1. Pt7Ag [Fm-3m]: r²SCAN imaginary part of the dielectric constant due to interband transitions at 3 eV 11, imaginary part of the dielectric constant due to interband transitions at 5 eV 4.5
2. LaPdZnGe2 [I-4m2]: r²SCAN imaginary part of the dielectric constant due to interband transitions at 0.5 eV 3.3, imaginary part of the dielectric constant due to interband transitions at 0.75 eV 17, imaginary part of the dielectric constant due to interband transitions at 1 eV 44, imaginary part of the dielectric constant due to interband transitions at 1.25 eV 35, imaginary part of the dielectric constant due to interband transitions at 1.5 eV 23, imaginary part of the dielectric constant due to interband transitions at 2 eV 16
3. Sr2Pt4ZnSb3 [P-4m2]: r²SCAN imaginary part of the dielectric constant due to interband transitions at 3 eV 7.4, imaginary part of the dielectric constant due to interband transitions at 5 eV 6.4
4. La4SnAsS2 [P2/m]: r2SCAN+rVV10 imaginary part of the dielectric constant due to interband transitions at 3 eV 7.7, imaginary part of the dielectric constant due to interband transitions at 5 eV 6.6
5. Bi3AuSe2 [P-3m1]: r2SCAN+rVV10 imaginary part of the dielectric constant due to interband transitions at 0.5 eV 34, imaginary part of the dielectric constant due to interband transitions at 0.75 eV 38, imaginary part of the dielectric constant due to interband transitions at 1 eV 92, imaginary part of the dielectric constant due to interband transitions at 1.25 eV 51, imaginary part of the dielectric constant due to interband transitions at 1.5 eV 36, imaginary part of the dielectric constant due to interband transitions at 2 eV 40
6. CaYAuGa [P4mm]: r²SCAN imaginary part of the dielectric constant due to interband transitions at 0.5 eV 67, imaginary part of the dielectric constant due to interband transitions at 0.75 eV 62, imaginary part of the dielectric constant due to interband transitions at 1 eV 46, imaginary part of the dielectric constant due to interband transitions at 1.25 eV 33, imaginary part of the dielectric constant due to interband transitions at 1.5 eV 19, imaginary part of the dielectric constant due to interband transitions at 2 eV 13
7. Na2PdP [Cmcm]: r²SCAN imaginary part of the dielectric constant due to interband transitions at 3 eV 6.2, imaginary part of the dielectric constant due to interband transitions at 5 eV 6.2
8. EuTl3 [Pm-3m]: r²SCAN imaginary part of the dielectric constant due to interband transitions at 0.5 eV 103, imaginary part of the dielectric constant due to interband transitions at 0.75 eV 78, imaginary part of the dielectric constant due to interband transitions at 1 eV 46, imaginary part of the dielectric constant due to interband transitions at 1.25 eV 30, imaginary part of the dielectric constant due to interband transitions at 1.5 eV 20, imaginary part of the dielectric constant due to interband transitions at 2 eV 11
9. Sc4Ni3C5 [C2/m]: r²SCAN imaginary part of the dielectric constant due to interband transitions at 0.5 eV 50, imaginary part of the dielectric constant due to interband transitions at 0.75 eV 39, imaginary part of the dielectric constant due to interband transitions at 1 eV 30, imaginary part of the dielectric constant due to interband transitions at 1.25 eV 21, imaginary part of the dielectric constant due to interband transitions at 1.5 eV 17, imaginary part of the dielectric constant due to interband transitions at 2 eV 11
10. Li4PdCd [Cmcm]: r²SCAN imaginary part of the dielectric constant due to interband transitions at 3 eV 5.3, imaginary part of the dielectric constant due to interband transitions at 5 eV 1.7
11. CaIn2Ge2 [P-3m1]: r²SCAN imaginary part of the dielectric constant due to interband transitions at 3 eV 27, imaginary part of the dielectric constant due to interband transitions at 5 eV 8.1
12. NbMoS3 [P21/m]: r²SCAN imaginary part of the dielectric constant due to interband transitions at 3 eV 11, imaginary part of the dielectric constant due to interband transitions at 5 eV 10
13. Pt7Ge2B2 [Cmmm]: r²SCAN imaginary part of the dielectric constant due to interband transitions at 0.5 eV 44, imaginary part of the dielectric constant due to interband transitions at 0.75 eV 38, imaginary part of the dielectric constant due to interband transitions at 1 eV 38, imaginary part of the dielectric constant due to interband transitions at 1.25 eV 38, imaginary part of the dielectric constant due to interband transitions at 1.5 eV 30, imaginary part of the dielectric constant due to interband transitions at 2 eV 25
14. LaPd2BiSb [P4/nmm]: r²SCAN imaginary part of the dielectric constant due to interband transitions at 3 eV 10, imaginary part of the dielectric constant due to interband transitions at 5 eV 8.1
15. Rh2PtZn3 [P4/mmm]: r²SCAN imaginary part of the dielectric constant due to interband transitions at 0.5 eV 72, imaginary part of the dielectric constant due to interband transitions at 0.75 eV 25, imaginary part of the dielectric constant due to interband transitions at 1 eV 18, imaginary part of the dielectric constant due to interband transitions at 1.25 eV 17, imaginary part of the dielectric constant due to interband transitions at 1.5 eV 17, imaginary part of the dielectric constant due to interband transitions at 2 eV 17
16. Sr3Mn2IrO9 [P-3m1]: r2SCAN+U imaginary part of the dielectric constant due to interband transitions at 0.5 eV 7.4, imaginary part of the dielectric constant due to interband transitions at 0.75 eV 6.0, imaginary part of the dielectric constant due to interband transitions at 1 eV 4.7, imaginary part of the dielectric constant due to interband transitions at 1.25 eV 4.7, imaginary part of the dielectric constant due to interband transitions at 1.5 eV 7.4, imaginary part of the dielectric constant due to interband transitions at 2 eV 8.4
17. ZrNiCuAl [P63mc]: r²SCAN imaginary part of the dielectric constant due to interband transitions at 0.5 eV 35, imaginary part of the dielectric constant due to interband transitions at 0.75 eV 35, imaginary part of the dielectric constant due to interband transitions at 1 eV 26, imaginary part of the dielectric constant due to interband transitions at 1.25 eV 19, imaginary part of the dielectric constant due to interband transitions at 1.5 eV 14, imaginary part of the dielectric constant due to interband transitions at 2 eV 17
18. Sr2Ru2GeN [Immm]: r²SCAN imaginary part of the dielectric constant due to interband transitions at 3 eV 9.4, imaginary part of the dielectric constant due to interband transitions at 5 eV 4.4
19. Sc2PdGa [P4/mmm]: r²SCAN imaginary part of the dielectric constant due to interband transitions at 0.5 eV 50, imaginary part of the dielectric constant due to interband transitions at 0.75 eV 18, imaginary part of the dielectric constant due to interband transitions at 1 eV 16, imaginary part of the dielectric constant due to interband transitions at 1.25 eV 16, imaginary part of the dielectric constant due to interband transitions at 1.5 eV 15, imaginary part of the dielectric constant due to interband transitions at 2 eV 12
20. MnSbF2 [R-3m]: r2SCAN+U+rVV10 imaginary part of the dielectric constant due to interband transitions at 0.5 eV 0.02, imaginary part of the dielectric constant due to interband transitions at 0.75 eV 0.01, imaginary part of the dielectric constant due to interband transitions at 1 eV 0.00, imaginary part of the dielectric constant due to interband transitions at 1.25 eV 0.00, imaginary part of the dielectric constant due to interband transitions at 1.5 eV 0.00, imaginary part of the dielectric constant due to interband transitions at 2 eV 4.1
21. TaAu4Zn5 [P4/mmm]: r²SCAN imaginary part of the dielectric constant due to interband transitions at 0.5 eV 98, imaginary part of the dielectric constant due to interband transitions at 0.75 eV 59, imaginary part of the dielectric constant due to interband transitions at 1 eV 36, imaginary part of the dielectric constant due to interband transitions at 1.25 eV 22, imaginary part of the dielectric constant due to interband transitions at 1.5 eV 18, imaginary part of the dielectric constant due to interband transitions at 2 eV 18
22. MoPd3 [R-3m]: r²SCAN imaginary part of the dielectric constant due to interband transitions at 0.5 eV 77, imaginary part of the dielectric constant due to interband transitions at 0.75 eV 56, imaginary part of the dielectric constant due to interband transitions at 1 eV 56, imaginary part of the dielectric constant due to interband transitions at 1.25 eV 52, imaginary part of the dielectric constant due to interband transitions at 1.5 eV 43, imaginary part of the dielectric constant due to interband transitions at 2 eV 33
23. SrPtSb [P63/mmc]: r2SCAN+rVV10 imaginary part of the dielectric constant due to interband transitions at 0.5 eV 11, imaginary part of the dielectric constant due to interband transitions at 0.75 eV 5.2, imaginary part of the dielectric constant due to interband transitions at 1 eV 6.6, imaginary part of the dielectric constant due to interband transitions at 1.25 eV 22, imaginary part of the dielectric constant due to interband transitions at 1.5 eV 15, imaginary part of the dielectric constant due to interband transitions at 2 eV 6.1
24. Ac4AgO7 [C2/m]: r²SCAN imaginary part of the dielectric constant due to interband transitions at 3 eV 0.59, imaginary part of the dielectric constant due to interband transitions at 5 eV 1.5